Simulation summary

Cs₂MoSe₄ (cesium molybdenum selenide) in Pnma, at 300 K by r²SCAN+rVV10 => frequency below which heat is carried in 100 nm grains (50%) 21 cm-1, frequency below which heat is carried in 100 nm grains (90%) 46 cm-1